DFT results

[r2SCAN+rVV10] K3Ce3PuSe8 (space group No. 166): Ce 5d PDOS at EF (states/eV/Ce atom) = 0.024, Ce 4f PDOS at EF (states/eV/Ce atom) = 4.11, Pu 6d PDOS at EF (states/eV/Pu atom) = 0.008, Pu 5f PDOS at EF (states/eV/Pu atom) = 3.43, Se 4p PDOS at EF (states/eV/Se atom) = 0.027
[DFT-r2SCAN] Ir3ZnAl2 (space group No. 123): Ir 5d PDOS at EF (states/eV/Ir atom) = 0.20, Zn 3d PDOS at EF (states/eV/Zn atom) = 0.015, Al 3p PDOS at EF (states/eV/Al atom) = 0.079
[DFT-r2SCAN] Ba3InRu2O9 (space group No. 164): Ba 5d PDOS at EF (states/eV/Ba atom) = 0.031, In 5s PDOS at EF (states/eV/In atom) = 0.002, In 5p PDOS at EF (states/eV/In atom) = 0.009, Ru 4d PDOS at EF (states/eV/Ru atom) = 0.96, O 2p PDOS at EF (states/eV/O atom) = 0.099
[DFT-r2SCAN] Ni4PtCu15 (space group No. 123): Ni 3d PDOS at EF (states/eV/Ni atom) = 0.72, Pt 5d PDOS at EF (states/eV/Pt atom) = 0.35, Cu 3d PDOS at EF (states/eV/Cu atom) = 0.21
[DFT-r2SCAN] CoRh2 (space group Cm): Co 3d PDOS at EF (states/eV/Co atom) = 0.98, Rh 4d PDOS at EF (states/eV/Rh atom) = 0.97
[DFT-r2SCAN] Ca3CuAg3 (space group C2/m): Ca 3d PDOS at EF (states/eV/Ca atom) = 0.49, Cu 3d PDOS at EF (states/eV/Cu atom) = 0.060, Ag 4d PDOS at EF (states/eV/Ag atom) = 0.030
[DFT-r2SCAN] ScHf4N4 (space group No. 87): Sc 3d PDOS at EF (states/eV/Sc atom) = 0.62, Hf 5d PDOS at EF (states/eV/Hf atom) = 0.42, N 2p PDOS at EF (states/eV/N atom) = 0.094
[DFT-r2SCAN] La3Cu11 (space group No. 71): La 5d PDOS at EF (states/eV/La atom) = 0.77, La 4f PDOS at EF (states/eV/La atom) = 0.087, Cu 3d PDOS at EF (states/eV/Cu atom) = 0.067
[DFT-r2SCAN] TbCoSn2 (space group No. 2): Tb 5d PDOS at EF (states/eV/Tb atom) = 0.29, Co 3d PDOS at EF (states/eV/Co atom) = 0.43, Sn 5s PDOS at EF (states/eV/Sn atom) = 0.016, Sn 5p PDOS at EF (states/eV/Sn atom) = 0.16
[DFT-r2SCAN] Sr2AlZrS5 (space group No. 36): Sr 4d PDOS at EF (states/eV/Sr atom) = 0.089, Al 3p PDOS at EF (states/eV/Al atom) = 0.013, Zr 4d PDOS at EF (states/eV/Zr atom) = 1.66, S 3p PDOS at EF (states/eV/S atom) = 0.054
[DFT-r2SCAN] Ag9In2Sn (space group No. 123): Ag 4d PDOS at EF (states/eV/Ag atom) = 0.050, In 5s PDOS at EF (states/eV/In atom) = 0.12, In 5p PDOS at EF (states/eV/In atom) = 0.53, Sn 5s PDOS at EF (states/eV/Sn atom) = 0.10, Sn 5p PDOS at EF (states/eV/Sn atom) = 0.61
[DFT-r2SCAN] LaAuSi (space group No. 71): La 5d PDOS at EF (states/eV/La atom) = 0.48, La 4f PDOS at EF (states/eV/La atom) = 0.052, Au 5d PDOS at EF (states/eV/Au atom) = 0.042, Si 3p PDOS at EF (states/eV/Si atom) = 0.14